DFT results

1. HfZr2SiC4 (P3m1, no. 156), (11-20) biaxial strain, ε = +1.5%: LDA strain energy per atom 5.271 meV per atom, avg. in-plane stress (+ = tension) 4.241 GPa
2. GaAsSiS (P3m1, no. 156): rev-vdW-DF2 direction-averaged hole mass m_h (harmonic mean) 0.323 m_0, modulus of rigidity (Hill average) 21.71 GPa, Hill-averaged Young's modulus 53.68 GPa, elastic stiffness c11 120.9 GPa, elastic stiffness c12 26.34 GPa
3. Sc4InGaN6 (P2/m, no. 10): PET-OMat-S (machine-learned potential) modulus of rigidity (Hill average) 102.4 GPa, Hill-averaged Young's modulus 259.9 GPa, Poisson's ratio ν_H in the Hill approximation 0.270, polycrystalline longitudinal sound velocity 7.760 km/s, S-wave velocity of the polycrystalline material 4.358 km/s, Debye temperature from elastic wave velocities 639.4 K
4. CaZrCu2 (P4/mmm, no. 123): PBEsol electronic density of states near the Fermi level (within about 0.2 eV) 0.930 states/eV per atom, modulus of rigidity (Hill average) 32.56 GPa, Hill-averaged Young's modulus 84.78 GPa, elastic stiffness c11 102.5 GPa, elastic stiffness c12 60.69 GPa, elastic stiffness c13 45.91 GPa
5. MoPd2 (I4/mmm): PBEsol cell volume per atom 14.8 Å³ per atom
6. CoCuAl2 (P4/mmm, no. 123): PET-OMat-S (machine-learned potential) elastic stiffness c44 112.4 GPa, Poisson's ratio ν_H in the Hill approximation 0.309, polycrystalline longitudinal sound velocity 6.203 km/s, S-wave velocity of the polycrystalline material 3.261 km/s, Debye temperature from elastic wave velocities 469.4 K
7. Al3BN2P2 (Cm, no. 8): optB88-vdW calculated band gap E_g 0.48 eV
8. Hf4PtCo (P4/mmm, no. 123): MACE-MPA-0 (machine-learned potential) bulk modulus K 138 GPa
9. MgZn5Te2Se4 (Cm, no. 8): PBEsol enthalpy of formation -0.62 eV atom⁻¹
10. GeSnSeTe (R-3m, no. 166): PBEsol electronic density of states near the Fermi level (within about 0.2 eV) 0.019 states/eV per atom, modulus of rigidity (Hill average) 37.43 GPa, Hill-averaged Young's modulus 91.73 GPa, elastic stiffness c11 102.9 GPa, elastic stiffness c12 23.25 GPa, elastic stiffness c13 40.96 GPa
11. ZnBi2ZrO6 (R3, no. 146): LDA+U (remark: doubtful) direction-averaged hole mass m_h (harmonic mean) 1.997 m_0
12. Co4ZrTaSi4 (Cmmm, no. 65): SCAN electronic density of states near the Fermi level (within about 0.4 eV) 0.450 states/eV per atom, energy of mixing ΔE_mix (reference states: Co2ZrSi2 and Co2TaSi2, both in space group I4/mmm) 3.810 meV per atom